Calculated properties

[PET-MAD-S 1.6 (machine-learned potential)] tetragonal VNbWC₃ in I4mm, +0.5% [100] uniaxial strain (remark: without LO-TO splitting): highest Γ-point phonon frequency = 721 cm-1
[r2SCAN+D3(BJ)-ATM] orthorhombic Al₂PSb in Pmc2₁, -1.2% [001] uniaxial strain: minimum optical phonon frequency ω_min at the Γ point (imaginary modes negative) = 56.29 cm-1
[HISS] cubic Cs₂ZnGeCl₆ in Fm3̄m: bulk elastic modulus = 36 GPa
[optB88-vdW] tetragonal Hf₂ZrRh in P4/mmm, +1.6% [110] uniaxial strain: computed bandgap = 0.00 eV
[HSE06] AuCuIn4 in P4/mmm: bulk elastic modulus = 65 GPa
[EAM (force field)] trigonal Ag₅Cu in P3̄m1: C44 = 28.27 GPa, Poisson's ratio (Hill) = 0.363, longitudinal acoustic velocity (polycrystalline average) = 3.886 km/s, polycrystalline shear wave velocity = 1.803 km/s, θD from elastic constants = 237.9 K
[PBEsol] tetragonal Ti₃MoNi₂ in P4/mmm: cell volume per atom = 13.9 Å³/atom
[PBEsol] rhombohedral ScZrN₂ in R3̄m: enthalpy of formation = -2.04 eV per atom
[HISS+SOC] tetragonal Sr₂AlO₃H in I4mm: computed minimum direct band gap = 6.713 eV
[HSE06] tetragonal Sr₂PbSnO in P4/mmm: computed bandgap = 0.00 eV
[HSE06+BSE] rhombohedral CuCNSe in R3m: n(589 nm) with excitonic effects = 2.419
[PBEsol] tetragonal Er₂ScInO in P4/mmm (remark: doubtful): cell volume per atom = 19.6 Å³/atom